Formula & Symmetry & Case & Theory & Result & lab value \\
\hline
Re$_{3}$B & Cmcm & at 5 GPa & LAK & calculated electronic band gap 0.0 eV & Re3B (Cmcm) at ambient pressure: band gap = 0 eV (a metal, no gap) \\
GeBi$_{2}$Te$_{4}$ & R-3m & - & PBE & calculated smallest valence-to-conduction band gap at the same k-point 0.495 eV & band gap = 0.19 eV (trigonal) \\
Bi$_{2}$FeGaO$_{6}$ & R3 & - & MACE-MPA-0 (machine-learned potential) & frequency of the lowest Γ-point optical mode (negative values denote imaginary frequencies) 83.34 1/cm & - \\
rock-salt ZrC & Fm-3m & - & optB86b-vdW & total density of states (TDOS) at E$_{F}$ 0.152 states/eV per atom; Fermi velocity averaged over the Fermi surface 5.360 10⁵ m/s & - \\